First-principles data

Task: estimate the DFT (LDA) result for Sr2TiO4:La,Na (RP structure, 1 La_Sr and 1 Na_Sr per 4 f.u.) (lowest arrangement found, stress-free, space group Cm, the ideal Ruddlesden-Popper cell's axes a ≤ b) (remark: not checked against measurements; the cell is polar, so this may be a frozen ferroelectric's response; includes local shifts around the defects).
Answer: ionic contribution to the polarization based on formal charges 5.1 μC/cm²

Q: What does r2SCAN+rVV10 give for anatase TiO2 with 3 Ti replaced by Te in a supercell of 8 formula units (single quasirandom supercell with P1 symmetry at zero stress, a ≤ b along the ideal anatase axes) (remark: not checked against measurements; the anatase cell is partly reconstructed; the cell is polar, so this may be a frozen ferroelectric's response; includes local shifts around the defects)?
A: The ionic contribution to the polarization based on formal charges is 12.0 μC/cm².